Simulation summary

Compound, Symmetry, System, Theory, Remark, Result
α-Al2O3, R-3c, Ga on Al's site next to N on O's site, HSE06, Ga_Al–N_O(+4) may not be converged; shallow levels aren't counted, highest stable charge 4 e
tetragonal ZnSrF4 (112), I41/a, "F-terminated, with 2 F beneath, from the bulk band edges", r2SCAN, -, electron affinity 3.02 eV
monoclinic Al7YN8 (021), Cm, "YAl3N4-terminated, with N beneath, from the bulk band edges", HSE06, -, ionization energy 4.77 eV
Fe1.5V0.5O3, R-3c, randomly substituted solid solution, r2SCAN+U, -, energy of formation -1.91 eV/atom
monoclinic AgBaAsS3 (11-1), C2/m, "terminated by a half layer of S, with As beneath, from the bulk band edges", HSE06, -, electron affinity 4.28 eV
Pd8Al21, I41/a, "(100) surface, ending in PdAl3 over 2 Al", r2SCAN, -, work function 4.35 eV
orthorhombic silicon triboride (SiB3), Imma, "interstitial H atom (H_i), in the growth environment that most promotes this defect", r2SCAN with HSE06 band edges, further charges may be stable, formation energy with Fermi level in mid gap 1.41 eV
monoclinic nickel metaphosphate (NiP2O6), C2/c, "(001) surface, terminated by a half layer of O, with a half layer of Ni, P, O, a half layer of O and O beneath, from the bulk band edges", HSE06, -, electron affinity 3.85 eV
orthorhombic samarium nickelate (010), -, "SmO-terminated, with O beneath", r2SCAN, -, work function 3.00 eV
tetragonal CdMgSi2As4 (001), I-4, "terminated by a half layer of As, with CdSi beneath, from the bulk band edges", r2SCAN, -, ionization energy 5.52 eV
rhombohedral TmRbO2, R-3m, vanadium-on-Tm substitution, r2SCAN with HSE06 band edges, -, zero phonon line (hole capture at charge 0) 2.86 eV; relaxation energy (hole capture at charge 0) 1.05 eV; mean phonon energy (hole capture at charge 0) 55 meV; lower bound on the Huang Rhys factor (hole capture at charge 0) 18.9; classical barrier to nonradiative capture (hole capture at charge 0) 0.78 eV; emission peak if radiative (hole capture at charge 0) 1.81 eV
NbNiTe5, Cmcm, "(041) surface, ending in half a plane of Te over Te, NiTe (out of NiTe2), Nb, Te, Te, half a plane of Te and Ni", r2SCAN+rVV10, -, work function 5.00 eV
T′-PdLa2O4 (103), I4/mmm, "O-terminated, with O and La beneath", r2SCAN, -, work function 5.63 eV
chalcopyrite SnBeAs2 (101), -, "Sn-terminated, with As beneath", r2SCAN, -, work function 4.88 eV
monoclinic RhScLa2O6 (001), P21/c, "terminated by a half layer of La2O2, with 2 O beneath, from the bulk band edges", r2SCAN, -, ionization energy 3.23 eV
LiNbO3-type zinc metastannate, R3c, Sn-on-Zn antisite (SnZn), HSE06, further charges may be stable, transition level above valence band (+2/+1) 3.09 eV; transition level below conduction band (+2/+1) 0.05 eV; transition level above valence band (+1/0) 3.13 eV; transition level below conduction band (+1/0) 0.01 eV
SrSnTeO6, P312, "Li on Sr's site, in the growth that favours it most", r2SCAN with HSE06 band edges, further charges may be stable, formation energy with Fermi level in mid gap 2.02 eV
orthorhombic BeSiN2, Pna21, "Al on Si's site, in the growth that favours it most", r2SCAN with HSE06 band edges, further charges may be stable, formation energy with Fermi level in mid gap 0.27 eV
orthorhombic calcium orthostannate (Ca2SnO4), Pbam, Li-on-Ca substitution (LiCa), DD-RSH-CAM, -, zero phonon line (electron capture at charge 0) 3.78 eV; relaxation energy (electron capture at charge 0) 1.44 eV; mean phonon energy (electron capture at charge 0) 51 meV; lower bound on the Huang Rhys factor (electron capture at charge 0) 28.5; classical barrier to nonradiative capture (electron capture at charge 0) 0.94 eV; emission peak if radiative (electron capture at charge 0) 2.34 eV
Zn3O(SO4)2, P21/m, "N on O's site, site 2e at 0.13 0.25 0.01", r2SCAN with HSE06 band edges, -, emission width at 300 K (electron capture at charge 0) 0.68 eV
cubic SrBa2SeO6, Fm-3m, N-on-O substitution (NO), r2SCAN with HSE06 band edges, further charges may be stable, transition level above valence band (+2/0) 1.41 eV; transition level below conduction band (+2/0) 3.15 eV; transition level above valence band (0/-1) 2.29 eV; transition level below conduction band (0/-1) 2.27 eV
orthorhombic Sn2Sr3O7 (111), Cmcm, "O-terminated, with Sr beneath, from the bulk band edges", r2SCAN, -, electron affinity 2.04 eV
monoclinic AsSF, P21/m, -, r2SCAN+rVV10 with HSE06 band edges, -, p type limit above valence band 0.28 eV; n type limit below conduction band 1.09 eV
cubic InMn3C (111), Pm-3m, "Mn3In-terminated, with C beneath and, on the other side, C-terminated, with Mn3In beneath", r2SCAN, -, mean surface energy 1.72 J/m²; mean tensile surface stress averaged over directions 1.0 N/m